First-principles data

[DFT-r2SCAN] HgKTeTl [F-43m, cubic]: volume per atom = 34.0 A^3/atom